DFT results

According to RPBE, a Si dangling bond (backed by two Si and one Ge, a model of the Pb1 centre) near the interface of SiO$_2$ on Si$_{0.75}$Ge$_{0.25}$(001) pseudomorphic to Si (1.0 Å into the Si0.75Ge0.25 from interface 1, total charge 0, reaction: Si-H + HCl → Si-Cl + H2) (remark: one path at one site in one model; not checked against measurements) has a forward activation energy of 1.05 eV, a reverse barrier of 0.79 eV and an energy change of the reaction (products minus reactants) of 0.26 eV. At the r²SCAN+rVV10 level, an intact Hf–O bond close to the interface between amorphous HfO$_2$ and the amorphous SiO$_2$ beneath it (model 2) (0.9 Å into the amorphous HfO2 from interface 1, total charge 0, reaction: among the atoms of Hf-O + H2, a step that breaks Hf-O and H-H and forms Hf-O, Hf-H, Hf-O and O-H) (remark: one path at one site in one model; a more direct path may be much lower; may include a change elsewhere in the stack; not checked against measurements) shows a forward activation energy of 0.60 eV. At the HISS level, a Ga dangling bond (backed by three As) near the interface of HfO2 on GaAs(110) (1.0 Å into the GaAs from interface 1, the upper (110) face of GaAs against HfO2, total charge +1, reaction: Ga-H + H in a bond of the channel → bare Ga + H2) (remark: one path at one site in one model; the bonds that change differ from those named; not checked against measurements) shows a forward activation energy of 0.74 eV, a reverse barrier of 0.91 eV and an energy change of the reaction (products minus reactants) of -0.17 eV. At the r²SCAN level, a Si dangling bond (backed by three Si, a model of the Pb1 centre) near the interface of Si(001)/SiO$_2$ interface (0.6 Å into the Si from interface 2, total charge 0, reaction: Si-H + H2S → Si-SH + H2) (remark: one path at one site in one model; the reactants have a lower arrangement; not checked against measurements) shows a forward activation energy of 1.40 eV and an energy change of the reaction (products minus reactants) of -0.46 eV. According to r²SCAN, a Si dangling bond (backed by three Si) near the interface of HfSiO4 on Si(001) (0.5 Å into the Si from interface 2, the lower (001) face of Si against HfSiO4, total charge 0, reaction: Si-H + HF → Si-F + H2) (remark: one path at one site in one model; not checked against measurements) has a forward activation energy of 1.43 eV, a reverse barrier of 1.94 eV and an energy change of the reaction (products minus reactants) of -0.51 eV. At the r²SCAN level, an O vacancy near the interface of SiO$_2$ on Si$_{0.5}$Ge$_{0.5}$(001) strained to Si (5.7 Å into the amorphous SiO2 from interface 1, total charge 0, reaction: Si-Si + a free H atom → Si• + H-Si, or a bridge of H) (remark: one path at one site in one model; the start is hardly a minimum; not checked against measurements) shows a forward activation energy of 0.00 eV and an energy change of the reaction (products minus reactants) of -1.70 eV. At the HSE level, a near-interface Si dangling bond with three N back-bonds at Si$_3$N$_4$ on both polar faces of Al$_{0.25}$Ga$_{0.75}$N (5.1 Å into the amorphous Si3N4 from interface 2, the N face, (000-1), of Al0.25Ga0.75N against Si3N4, total charge 0, reaction: among the atoms of Si-H + NH3, a step that breaks Si-H, Si-H and N-H and forms Si-H, Si-H and H-N) (remark: one path at one site in one model; a more direct path may be much lower; not checked against measurements) shows a forward activation energy of 1.87 eV and a reverse barrier of 1.87 eV. At the RPBE level, a C dangling bond (backed by three Si, a C adatom on the hollow site) near the interface of SiO2 on the polar faces of 4H-SiC (model 3) (0.5 Å into the amorphous SiO2 from interface 1, the Si face, (0001), of 4H-SiC against SiO2, total charge 0, reaction: C• + H2 → C-H + H) (remark: one path at one site in one model; the reactants have a lower arrangement; no saddle lies above both ends; the same calculation in HSE06 missed its lab check) shows a forward activation energy of 0.00 eV. At the HISS level, a normal Si-N bond close to the Si(001)/Si$_3$N$_4$ interface (1.8 Å into the amorphous Si3N4 from interface 1, total charge 0, reaction: among the atoms of Si-N + H2, a step that breaks H-H and forms Si-H, Si-H and N-H) (remark: one path at one site in one model; a more direct path may be much lower; not checked against measurements) shows a forward activation energy of 1.75 eV and a reverse barrier of 0.69 eV. At the HSE level, a regular Al-O bond near the interface of Al2SiO5 on GaN(0001) (1.4 Å into the amorphous Al2SiO5 from interface 1, the Ga face, (0001), of GaN against Al2SiO5, total charge 0, reaction: Al-O + H2 → Al-H + H-O) (remark: one path at one site in one model; the bonds that change differ from those named; not checked against measurements) shows a forward activation energy of 2.58 eV, a reverse barrier of 0.62 eV and an energy change of the reaction (products minus reactants) of 1.95 eV. According to r²SCAN+rVV10, a regular Si-O bond near the interface of amorphous La2O3 on amorphous SiO2 (2.7 Å into the amorphous SiO2 from interface 1, total charge 0, reaction: Si-O + NH3 → Si-NH2 + H-O) (remark: one path at one site in one model; not checked against measurements) has a forward activation energy of 2.67 eV, a reverse barrier of 2.57 eV and an energy change of the reaction (products minus reactants) of 0.09 eV. At the r²SCAN+rVV10 level, a Ga DB backed by three As atoms near the In$_{0.5}$Ga$_{0.5}$As(110)/Al$_2$O$_3$ interface (1.2 Å into the In0.5Ga0.5As from interface 1, the upper (110) face of In0.5Ga0.5As against Al2O3, total charge 0, reaction: Ga• + H2 → Ga-H + H) (remark: one path at one site in one model; the released atom ends up bonded, not free; not checked against measurements) shows a forward activation energy of 0.58 eV. At the r²SCAN+rVV10 level, an O vacancy near the interface of amorphous HfO2 on monolayer MoS2 (6.1 Å into the amorphous HfO2 from interface 1, total charge +2, reaction: H in the O vacancy + H on a nearby anion → the vacancy + H2) (remark: one path at one site in one model; the reactants have a lower arrangement; not checked against measurements) shows a forward activation energy of 0.31 eV. At the HISS level, the arsenic dangling bond with two Ga back-bond neighbors near the interface between Al$_2$O$_3$ and As-terminated GaAs(001) (0.7 Å into the GaAs from interface 1, the upper As-terminated (001) face of GaAs against Al2O3, total charge 0, reaction: As-H → bare As + H on a nearby anion) (remark: one path at one site in one model; not checked against measurements) shows a forward activation energy of 1.53 eV. At the r²SCAN level, an O vacancy close to the SiO$_2$/Si$_{0.25}$Ge$_{0.75}$(001) interface, with unstrained Si$_{0.25}$Ge$_{0.75}$ (0.1 Å into the Si0.25Ge0.75 from interface 1, total charge +1, reaction: Si-H-Si → Si-Si + H on a nearby anion) (remark: one path at one site in one model; not checked against measurements) shows a forward activation energy of 1.91 eV. At the HSE level, a vacant O site near the interface of orthorhombic-phase Hf$_{0.5}$Zr$_{0.5}$O$_2$(100) on amorphous Al$_2$O$_3$ (2.3 Å into the amorphous Al2O3 from interface 1, total charge +1, reaction: H in the O vacancy → the vacancy + H on a nearby anion) (remark: one path at one site in one model; not checked against measurements) shows a forward activation energy of 3.37 eV. At the r²SCAN level, a Ge dangling bond back-bonded to three Ge atoms near the HfO$_2$/Ge(001) interface (0.7 Å into the Ge from interface 2, the lower (001) face of Ge against HfO2, total charge 0, reaction: Ge-H → bare Ge + H in a nearby bond) (remark: one path at one site in one model; not checked against measurements) shows a forward activation energy of 1.77 eV, a reverse barrier of 0.51 eV and an energy change of the reaction (products minus reactants) of 1.26 eV.